DFT results

Task: estimate the r2SCAN molecular dynamics result for a PKA on the As sublattice of cubic gallium monoarsenide (F4̄3m, No. 216) (24.8 eV PKA bonded to 4 Ga, 144-atom supercell, 0 K, recoil along [-0.08 -1 -0.75], 33° from the direction to a bonded neighbor, impact parameter 0.6 Å relative to the As atom 4.0 Å ahead, single trajectory).
Answer: PKA displacement magnitude Δr(t = 674.97 fs) 4.03 Å and PKA displacement magnitude Δr(t = 1012.47 fs) 4.53 Å